Formula  Symmetry  System  Method  Remark  Work function φ [eV]
Ir2CoZn  R3m  (11-20) surface, 5.4 Å film  HSE06  doubtful  4.61
ScTi3 (001)  Pmmn  5.2-Å-thick slab  GAM  -  3.13
Y3PdZn3Si2  P-62m  (10-10) surface, 5.9 Å film  LDA  -  3.35
Ti2Nb3N5  C2/m  (001) surface, 9.7 Å film  HSE06  -  3.10
HfTi2C2N (110)  I4mm  8.8-Å-thick slab  r2SCAN+SOC  -  3.59
Hf2Si  -  (10-10) film, about 12 Å thick, with Ta for the outermost Hf  rev-vdW-DF2  -  4.35
RuIr5 (100)  Cmmm  5.7-Å-thick slab  LDA  -  5.15
Nb4V2C3 (10-10)  P31m  18.2-Å-thick slab  r2SCAN+rVV10  -  3.50
Ti2MoAu (110)  Fm-3m  4.5-Å-thick slab  HISS  -  4.46
Ti4FeNi  -  (110)-oriented slab, thickness ≈ 8 Å, Cu substituted for the outermost Fe  PBEsol  -  4.14
molybdenum diarsenide (MoAs2)  C2/m  (010) facet, 4.9-Å-thick slab  GAM  -  4.49
Mg3Au2In  P4/mmm  (101) surface, 6.3 Å film  HSE06  -  3.90